DFT results

We ran LDA on Sc2CuSiN4 [No. 187] and found that its DOS near EF (about ±0.2 eV) is 0.480 states/eV per atom.
When TiNbN2 [No. 141] is calculated with LDA, the DOS near EF (about ±0.2 eV) is 0.457 states/eV per atom.
When titanium(III) oxyfluoride [No. 166] is calculated with PBEsol, the DOS near EF (about ±0.2 eV) is 0.723 states/eV per atom, the electron spin polarization in an energy window around EF is 95.17 % and the maximum atom-resolved spin moment is 0.904 μ_B.
We ran PBEsol on anti-CdI2-type dititanium oxide [No. 164] (+1.5% isotropic strain within the (0001) plane) and found that its DOS near EF (about ±0.2 eV) is 0.365 states/eV per atom, its strain energy per atom is 5.699 meV/atom and its avg. in-plane stress (+ = tension) is 5.104 GPa.
When ilmenite TiFeO3 [No. 148] is calculated with LAK, the DOS near EF (about ±0.2 eV) is 0.184 states/eV per atom, the electron spin polarization in an energy window around EF is -100 % and the maximum atom-resolved spin moment is 3.758 μ_B. In the lab, TiFeO3 (R-3) shows an ordered moment of 4 μB (ilmenite, for Fe).
When LaNiBN [No. 129] (+3% isotropic strain within the (100) plane) is calculated with PBE, the DOS near EF (about ±0.2 eV) is 0.452 states/eV per atom, the strain energy per atom is 13.66 meV/atom and the avg. in-plane stress (+ = tension) is 5.313 GPa.
When Fe2CoNi [No. 123] (+0.5% isotropic strain within the (100) plane) is calculated with TPSS, the DOS near EF (about ±0.2 eV) is 1.142 states/eV per atom, the ⟨vF⟩ is 2.436 10⁵ m/s, the electron spin polarization in an energy window around EF is -75.31 % and the maximum atom-resolved spin moment is 2.711 μ_B.
We ran AM05+U on barium iron niobate [No. 123] (+1.2% uniaxial strain parallel to [001]) (remark: not the ground state) and found that its DOS near EF (about ±0.2 eV) is 0.041 states/eV per atom, its electron spin polarization in an energy window around EF is 42.45 % and its maximum atom-resolved spin moment is 4.255 μ_B.
We ran r²SCAN on AlCNi3 [No. 221] and found that its DOS near EF (about ±0.2 eV) is 0.389 states/eV per atom.
When Ni2InSb [No. 31] is calculated with PBE, the DOS near EF (about ±0.2 eV) is 0.382 states/eV per atom.
When FeCoPdNi [No. 47] is calculated with PBE, the DOS near EF (about ±0.2 eV) is 0.724 states/eV per atom, the electron spin polarization in an energy window around EF is -60.58 % and the maximum atom-resolved spin moment is 2.925 μ_B.
When WRuO4 [Cmmm] (+2.4% biaxial strain in the (001) plane) is calculated with PBEsol, the DOS near EF (about ±0.2 eV) is 0.458 states/eV per atom.
When LaAl2Ge2 [No. 164] (-0.75% isotropic strain within the (0001) plane) is calculated with PBE, the DOS near EF (about ±0.2 eV) is 0.376 states/eV per atom, the strain energy per atom is 0.798 meV/atom and the avg. in-plane stress (+ = tension) is -0.764 GPa.
When titanium nitride ((001)-plane biaxial strain: +1.5%, cell clamped out of plane) is calculated with LDA, the DOS near EF (about ±0.2 eV) is 0.410 states/eV per atom, the ⟨vF⟩ is 7.199 10⁵ m/s, the strain energy per atom is 10.17 meV/atom and the avg. in-plane stress (+ = tension) is 11.35 GPa.
We ran PBE on AgCd2FeTe4 [Cm] (+3% biaxial strain in the (001) plane) and found that its DOS near EF (about ±0.2 eV) is 0.569 states/eV per atom, its electron spin polarization in an energy window around EF is -30.61 %, its maximum atom-resolved spin moment is 3.266 μ_B, its strain energy per atom is 7.563 meV/atom and its avg. in-plane stress (+ = tension) is 1.272 GPa.
When NiAuSi2 [No. 31] is calculated with r²SCAN, the DOS near EF (about ±0.2 eV) is 0.332 states/eV per atom.